## BiInO3 (R3c)
r²SCAN results
m<sub>h</sub>* along the heaviest direction: 2.98 m0
energy separation to the next band at the valence band maximum: 0.01 eV
closest approach in energy of the next band to the lowest conduction band in the vicinity of the CBM: 0.77 eV
minimum energy spacing between the highest and second-highest valence bands near the band edge: 0.00 eV

## magnesium cadmium arsenide MgCd<sub>2</sub>As<sub>2</sub> (#164)
r²SCAN results
m<sub>h</sub>* along the heaviest direction: 0.71 m0
density of states effective mass of holes m<sub>dh</sub>: 1.56 m0
energy separation to the next band at the valence band maximum: 0.18 eV
minimum energy spacing between the highest and second-highest valence bands near the band edge: 0.00 eV
electron vs. hole anisotropy contrast: 1.7
mean effective mass m* of the heavier charge carrier: 0.55 m0

## Ca<sub>3</sub>(BO<sub>3</sub>)<sub>2</sub> (calcium orthoborate) (#167)
r²SCAN+rVV10 results
m<sub>h</sub>* along the heaviest direction: 14.89 m0
energy separation to the next band at the valence band maximum: 0.29 eV
closest approach in energy of the next band to the lowest conduction band in the vicinity of the CBM: 0.84 eV
minimum energy spacing between the highest and second-highest valence bands near the band edge: 0.00 eV
energy separation between the CBM and the opposite-spin conduction band edge: 0.00 eV
splitting between the spin-up and spin-down valence band maxima: 0.00 eV

## Tl<sub>3</sub>OBr (#51)
r²SCAN+rVV10 results
m<sub>h</sub>* along the heaviest direction: 0.58 m0
energy separation to the next band at the valence band maximum: 1.28 eV
closest approach in energy of the next band to the lowest conduction band in the vicinity of the CBM: 0.86 eV
minimum energy spacing between the highest and second-highest valence bands near the band edge: 1.06 eV
energy separation between the CBM and the opposite-spin conduction band edge: 0.00 eV
splitting between the spin-up and spin-down valence band maxima: 0.00 eV

## orthorhombic indium monosulfide (#58)
r²SCAN+rVV10 results
m<sub>h</sub>* along the heaviest direction: 0.93 m0
energy separation to the next band at the valence band maximum: 1.00 eV
closest approach in energy of the next band to the lowest conduction band in the vicinity of the CBM: 0.63 eV
minimum energy spacing between the highest and second-highest valence bands near the band edge: 0.56 eV
mean effective mass m* of the heavier charge carrier: 0.45 m0
electron vs. hole anisotropy contrast: 9.1

## Ba<sub>2</sub>PI (#166)
r²SCAN+rVV10 results
m<sub>h</sub>* along the heaviest direction: 11.2 m0
energy separation to the next band at the valence band maximum: 0.04 eV
closest approach in energy of the next band to the lowest conduction band in the vicinity of the CBM: 1.86 eV
minimum energy spacing between the highest and second-highest valence bands near the band edge: 0.00 eV
limited electron DOS mass: 1.12 m0

## chromium tantalum nitride Cr<sub>4</sub>TaN<sub>5</sub> (#187)
r²SCAN results
m<sub>h</sub>* along the heaviest direction: 6.06 m0
energy separation to the next band at the valence band maximum: 1.06 eV
closest approach in energy of the next band to the lowest conduction band in the vicinity of the CBM: 0.01 eV
minimum energy spacing between the highest and second-highest valence bands near the band edge: 0.85 eV

## Bi2Br3Cl3 (R32)
r²SCAN+rVV10 results
m<sub>h</sub>* along the heaviest direction: 0.42 m0
energy separation to the next band at the valence band maximum: 0.72 eV
closest approach in energy of the next band to the lowest conduction band in the vicinity of the CBM: 0.59 eV
minimum energy spacing between the highest and second-highest valence bands near the band edge: 0.62 eV
mean effective mass m* of the heavier charge carrier: 0.51 m0
ratio of the larger to the smaller of the average electron and hole effective masses: 1.21

## copper zinc tin phosphide CuZnSn<sub>3</sub>P<sub>5</sub> (#5)
r²SCAN+rVV10 results
m<sub>h</sub>* along the heaviest direction: 2.51 m0
energy separation to the next band at the valence band maximum: 0.10 eV
closest approach in energy of the next band to the lowest conduction band in the vicinity of the CBM: 0.35 eV
minimum energy spacing between the highest and second-highest valence bands near the band edge: 0.04 eV
energy separation between the CBM and the opposite-spin conduction band edge: 0.00 eV
splitting between the spin-up and spin-down valence band maxima: 0.00 eV

## sodium iron selenide NaFeSe<sub>2</sub> (#15)
r²SCAN+rVV10 results
m<sub>h</sub>* along the heaviest direction: 8.96 m0
energy separation to the next band at the valence band maximum: 0.28 eV
closest approach in energy of the next band to the lowest conduction band in the vicinity of the CBM: 0.06 eV
minimum energy spacing between the highest and second-highest valence bands near the band edge: 0.03 eV

## Ga<sub>2</sub>SiO<sub>5</sub> (#58)
r²SCAN results
m<sub>h</sub>* along the heaviest direction: 15.5 m0
energy separation to the next band at the valence band maximum: 0.05 eV
closest approach in energy of the next band to the lowest conduction band in the vicinity of the CBM: 2.31 eV
minimum energy spacing between the highest and second-highest valence bands near the band edge: 0.00 eV
energy separation between the CBM and the opposite-spin conduction band edge: 0.00 eV
splitting between the spin-up and spin-down valence band maxima: 0.00 eV

## sodium lithium cadmium oxide NaLiCdO<sub>2</sub> (#24)
r²SCAN results
m<sub>h</sub>* along the heaviest direction: 6.47 m0
energy separation to the next band at the valence band maximum: 0.05 eV
closest approach in energy of the next band to the lowest conduction band in the vicinity of the CBM: 4.42 eV
minimum energy spacing between the highest and second-highest valence bands near the band edge: 0.01 eV
energy separation between the CBM and the opposite-spin conduction band edge: 0.00 eV
splitting between the spin-up and spin-down valence band maxima: 0.00 eV

## indium aluminum phosphide InAl<sub>4</sub>P<sub>5</sub> (#82)
r²SCAN+rVV10 results
m<sub>h</sub>* along the heaviest direction: 0.61 m0
energy separation to the next band at the valence band maximum: 0.00 eV
closest approach in energy of the next band to the lowest conduction band in the vicinity of the CBM: 0.55 eV
minimum energy spacing between the highest and second-highest valence bands near the band edge: 0.00 eV

## Ag<sub>2</sub>ZnTeI<sub>2</sub> (#31)
r²SCAN+rVV10 results
m<sub>h</sub>* along the heaviest direction: 1.70 m0
energy separation to the next band at the valence band maximum: 0.03 eV
closest approach in energy of the next band to the lowest conduction band in the vicinity of the CBM: 1.01 eV
minimum energy spacing between the highest and second-highest valence bands near the band edge: 0.02 eV
energy separation between the CBM and the opposite-spin conduction band edge: 0.00 eV
splitting between the spin-up and spin-down valence band maxima: 0.00 eV

## lithium lanthanum copper oxide LiLa<sub>4</sub>CuO<sub>8</sub> (#65)
a calculation of effective masses (r²SCAN on HSE06's structure, without spin-orbit coupling) results
m<sub>h</sub>* along the heaviest direction: 8.26 m0
energy separation to the next band at the valence band maximum: 1.02 eV
closest approach in energy of the next band to the lowest conduction band in the vicinity of the CBM: 2.97 eV
minimum energy spacing between the highest and second-highest valence bands near the band edge: 0.63 eV

## lithium scandium tantalum nitride Li<sub>4</sub>ScTaN<sub>4</sub> (#10)
r²SCAN results
m<sub>h</sub>* along the heaviest direction: 4.14 m0
energy separation to the next band at the valence band maximum: 0.05 eV
closest approach in energy of the next band to the lowest conduction band in the vicinity of the CBM: 1.41 eV
minimum energy spacing between the highest and second-highest valence bands near the band edge: 0.00 eV

## NaGeP (P63mc)
r²SCAN results
m<sub>h</sub>* along the heaviest direction: 4.06 m0
energy separation to the next band at the valence band maximum: 1.15 eV
N<sub>v</sub>*K* (holes): 17.4

## copper iron gallium telluride CuFe<sub>2</sub>GaTe<sub>4</sub> (#121)
r²SCAN+rVV10 results
m<sub>h</sub>* along the heaviest direction: 3.12 m0
energy separation to the next band at the valence band maximum: 0.61 eV
closest approach in energy of the next band to the lowest conduction band in the vicinity of the CBM: 0.75 eV
minimum energy spacing between the highest and second-highest valence bands near the band edge: 0.57 eV

## BiBO<sub>3</sub> (bismuth orthoborate) (#9)
r²SCAN results
m<sub>h</sub>* along the heaviest direction: 6.76 m0
energy separation to the next band at the valence band maximum: 1.15 eV
closest approach in energy of the next band to the lowest conduction band in the vicinity of the CBM: 0.84 eV
minimum energy spacing between the highest and second-highest valence bands near the band edge: 0.64 eV

## In3SeS2 (Cm)
r²SCAN+rVV10 results
m<sub>h</sub>* along the heaviest direction: 2.00 m0
energy separation to the next band at the valence band maximum: 1.33 eV
closest approach in energy of the next band to the lowest conduction band in the vicinity of the CBM: 0.90 eV
minimum energy spacing between the highest and second-highest valence bands near the band edge: 1.18 eV
energy separation between the CBM and the opposite-spin conduction band edge: 0.00 eV
splitting between the spin-up and spin-down valence band maxima: 0.00 eV

## Mg<sub>5</sub>Sb<sub>2</sub>Te<sub>2</sub> (#166)
r²SCAN results
m<sub>h</sub>* along the heaviest direction: 0.85 m0
energy separation to the next band at the valence band maximum: 0.04 eV
closest approach in energy of the next band to the lowest conduction band in the vicinity of the CBM: 0.70 eV
minimum energy spacing between the highest and second-highest valence bands near the band edge: 0.00 eV
r2SCAN n-type Fermi surface complexity factor N<sub>v</sub>*K*: 5.2

## wurtzite ZnTe (P63mc)
r²SCAN results
m<sub>h</sub>* along the heaviest direction: 1.057 m0
energy separation to the next band at the valence band maximum: 0.00 eV
electron Fermi surface complexity factor: 0.9
measured: ZnTe (phase not stated): hole mass 0.6 m_e (directional geometric average mass)

## Sc3Ga5O12 (Ia-3d)
r²SCAN results
m<sub>h</sub>* along the heaviest direction: 4.74 m0
energy separation to the next band at the valence band maximum: 0.00 eV
closest approach in energy of the next band to the lowest conduction band in the vicinity of the CBM: 0.16 eV
minimum energy spacing between the highest and second-highest valence bands near the band edge: 0.00 eV
energy separation between the CBM and the opposite-spin conduction band edge: 0.00 eV
splitting between the spin-up and spin-down valence band maxima: 0.00 eV

## thallium zirconium tin sulfide Tl<sub>2</sub>ZrSnS<sub>4</sub> (#15)
r²SCAN results
m<sub>h</sub>* along the heaviest direction: 3.65 m0
energy separation to the next band at the valence band maximum: 0.21 eV
closest approach in energy of the next band to the lowest conduction band in the vicinity of the CBM: 0.49 eV
minimum energy spacing between the highest and second-highest valence bands near the band edge: 0.02 eV
mean effective mass m* of the heavier charge carrier: 0.85 m0